First-principles data

## ZrTaNi (space group #62)
r2SCAN meta-GGA results
density: 10.56 g cm⁻³
ΔE vs. competing phases: 131 meV per atom
atomization energy per atom: 6.27 eV/atom
Fermi-level density of states: 0.97 per eV per atom

## Cs2KCrCl5 (space group I4/mcm)
DFT (PBE) results
density: 2.73 g cm⁻³
atomization energy per atom: 3.12 eV/atom

## GeNb2O7 (space group #15)
r2SCAN meta-GGA results
density: 5.56 g cm⁻³
ΔE vs. competing phases: 48 meV per atom
atomization energy per atom: 6.18 eV/atom

## Mn2TiO6 (space group #136)
r2SCAN meta-GGA results
density: 4.88 g cm⁻³
ΔE vs. competing phases: 18 meV per atom
atomization energy per atom: 5.56 eV/atom